transition-state theory on rev-vdW-DF2//r2SCAN+rVV10 predicts that the reaction In(CH3)3(g) → In(CH3)2* + CH3* (dissociative adsorption) at two bonded surface atoms (bare Ge and bare Ge) on otherwise H-covered Ge(110) (1.36 nm² cell) (remark: r2SCAN+rVV10 missed its lab check on barriers) has a log10 of the rate constant of crossing the barrier in s⁻¹ (from the adsorbed state, 300 °C) of 10.4, a log10 of the rate constant of crossing the barrier in s⁻¹ (from the adsorbed state, 400 °C) of 10.6 and a log10 of the rate constant of crossing the barrier in s⁻¹ (from the adsorbed state, 500 °C) of 10.8.

DFT-r2SCAN gives a Ga atom (with a share of the trapped electrons; neighbours O at 1.86, 1.88 and 2.12 Å; nearest metal Ga at 2.37 Å; 1.75 Å from the defect) at an O vacancy with one H 3.0 Å away (charge -1; as H on metal; the missing O was bonded to 3 Ga; the metals nearest to the vacant site are Ga at 1.0 Å, Ga at 1.8 Å, Ga at 2.5 Å, Ga at 3.0 Å and Ga at 3.2 Å) in Ga$_{2}$O$_{3}$ with an amorphous structure (remark: not checked against measurements; a learned potential made the glass; metals trap two of the electrons; includes a lasting rearrangement of the glass; without the cell's charged background, about 0.2 eV higher per unit of positive charge; with the core hole its sign may differ) an initial-state Ga 1s binding-energy shift (relative to its element's mean in the defect-free film) of 0.07 eV and an initial-state Ga 1s binding-energy shift (relative to the same atom without the defect) of 0.32 eV.

PBEsol on HSE06 geometries predicts that interstitial H (charge 0; spin moment 1 μB; 1.2 Å into the amorphous SiO2 from the interface at the Si face (0001) of 4H-SiC; nearest its centre are H at 0.0 Å, C at 1.1 Å and H at 1.8 Å) in a stack of SiO2 on the polar faces of 4H-SiC (remark: atoms' shifts narrowly missed their lab check; one small model of the interface) has an initial-state Si 2p binding-energy shift caused by the defect (one atom 3.6 Å from the defect's centre) of 0.01 eV and an initial-state Si 2p binding-energy shift caused by the defect (one atom 3.7 Å from the defect's centre) of 0.00 eV.

harmonic transition-state theory on rev-vdW-DF2 predicts that the reaction RhCp(CO)2* + H* → Rh(CO)2* + CpH* on Rh(100) (remark: this method missed its lab check on barriers; an adsorbate's ring lies on the surface, and has nearly left its metal; the saddle is only one stage's, and another may be higher; DFT didn't follow the whole path) has a log10 of the forward rate constant in s⁻¹ (200 °C, per site at unit coverages) of 1.7, a log10 of the forward rate constant in s⁻¹ (300 °C, per site at unit coverages) of 3.7 and a log10 of the forward rate constant in s⁻¹ (400 °C, per site at unit coverages) of 5.1.

r2SCAN molecular dynamics predicts that one impact of a neutral 5 eV Cl atom on clean (0001) surface of ruthenium (incident along the normal, aimed at a point 0.1 Å from the highest Ru atom, on a line that passes 0.10 Å from Ru at the top and 1.48 Å from Ru 2.0 Å below the top, slab at 0 K, at the moment of the greatest force on the projectile) (remark: one trajectory, not a mean) has a force on the projectile of 31.8 eV/Å, a distance from the projectile to the nearest Ru atom of 1.66 Å, a depth of the projectile (below the host's highest atom, negative above it) of -1.62 Å and a kinetic energy of the projectile of 0.20 eV.

HISS predicts that a regular Si-Si bond with added H and OH near the interface of SiO2 on Si0.75Ge0.25(001) strained to Si (1.6 Å into the Si0.75Ge0.25 from interface 1) (remark: one site in one model; a metastable level in HSE06; a lower structure may be missing; its depth differs with its charge; the same calculation in HSE06 missed its lab check) has a transition level above valence band of Si0.75Ge0.25 (+2/+1) of 0.06 eV.

DFT-PBEsol gives an ordered alloy with C on 1 of 8 In sites in InP [F-43m] (neutral In7CP8 cell of symmetry R3m, in tension along [111], other stresses relaxed) (remark: not checked against measurements; may be of another magnetic state; the cell distorts with no load, and only one orientation of that was followed; earlier instabilities weren't tested) an ideal tensile strength (first peak of the true stress) of 9.02 GPa, an engineering tensile strain at the peak stress of 17.5 % and a change in the ideal tensile strength from the pure host's of -28.0 %.

DD-PBE0 on HSE06 geometries gives the Ca$_{Zr}$-Si$_{Zr}$ associate in monoclinic ZrO$_{2}$ [P2$_{1}$/c, #14] (charge -1, spin 1/2, about C1 symmetry, nucleus: Si with 4 O at 1.62 to 1.69 Å, part of the defect, 3.0 Å from the atom with the most spin) (remark: this charge is never the stable one) a net spin on the atom (in its Voronoi cell) of -0.003 electrons.

ωB97M-V/SMD//B3LYP-D4 with no outer waters predicts that the monoanion [WOCl$_{2}$(OH)$_{2}$(H$_{2}$O)]⁻ in water solution (distorted octahedral, doublet) has a HOMO energy of -7.796 eV, a LUMO energy (may be a diffuse state) of 0.510 eV, a continuum solvation energy of -268.4 kJ/mol and a dipole moment (about the center of mass) of 6.70 D.

r2SCAN+rVV10 predicts that the band of the symmetric N-H stretch of hydrogen-bonded NH2 bonded to Ru and Si (one mode per cell) at the reacting site after the step Ru(chd)(CO)3 → Ru(chd)(CO)2* + CO (chd = 1,3-cyclohexadiene) on NH$_{2}$/NH-terminated β-Si$_{3}$N$_{4}$(0001) (6.0 NH$_{2}$ nm⁻², 6.0 NH nm⁻²) (1.5 nm² cell) (remark: such values missed their lab check in r2SCAN+rVV10; the product may have lower forms; rough for a hydrogen-bonded group) has an anharmonic wavenumber (Morse estimate) of 3226 cm-1.

r2SCAN+rVV10 on r2SCAN geometries gives one impact of a neutral 25 eV Ar atom on rearranged form of amorphous SiO2 with F (incident along the normal, aimed at a point 0.1 Å from the highest Si atom, on a line that passes 0.89 Å from F 0.8 Å above the top and 0.10 Å from Si 0.4 Å below the top, slab at 0 K, at the moment of the greatest force on the projectile) (remark: not checked against measurements; one trajectory, not a mean; a learned potential made the glass) a potential energy (relative to the slab at rest and the projectile far away) of 7.00 eV.

r2SCAN on HSE06 geometries predicts that Tc on Al's site in wurtzite AlN [P63mc] (charge -1, spin 5/2, about C3v symmetry, nucleus: Al with 4 N at 1.84 to 1.91 Å, 3.12 Å from the atom with the most spin, mean of 6 alike) has a quadrupole coupling eQVzz/h of ²⁷Al of -4.19 MHz and a net spin on the atom (in its Voronoi cell) of 0.031 electrons.

RPBE//rev-vdW-DF2 gives the reaction ScCp2Cl* → ScCpCl* + (Cp)* on Al/Sc-terminated Al3Sc(111) precovered with 10.3 H per nm² (2.03 nm² cell) (remark: any barrier to entering the layer is left out; DFT didn't follow the whole path) an energy of the transition state relative to the gas-phase reactant of 1.57 eV.

r2SCAN ΔSCF on HSE06 geometries gives an Al atom (bonded to 4 O at 1.70 to 1.84 Å; 2.6 Å from the defect's centre; 4.4 Å into the amorphous Al2O3 from the interface) at an O vacancy (charge +2; 5.1 Å into the amorphous Al2O3 from the interface) in a stack of amorphous HfO2 on amorphous Al2O3 (remark: atoms' shifts narrowly missed their lab check; one small model of the interface; includes a wider rearrangement of the stack; the frozen core made Al's shifts 12% off in test molecules) a core-level Al 2p binding-energy shift (relative to the same atom without the defect) of 1.54 eV.

DFT-r2SCAN predicts that Al substituting for In near the a-Al$_{2}$O$_{3}$/a-In$_{3}$GaZn$_{2}$O$_{8}$ interface (6.6 Å into the amorphous In3GaZn2O8 from interface 1, at a site bonded to 6 O, Fermi level at the VBM of amorphous In3GaZn2O8, against fcc Al and tetragonal In) (remark: one site in one model; not checked against measurements) has a formation energy (charge 0) of -3.22 eV.

RPBE on r2SCAN+rVV10 geometries gives one V atom on an unsupported 1H-MoS$_{2}$ monolayer in which a single Mo is replaced with Nb (remark: not checked against measurements; assumes that the spin changes freely) a barrier to pass through the sheet from where it lands of 3.52 eV.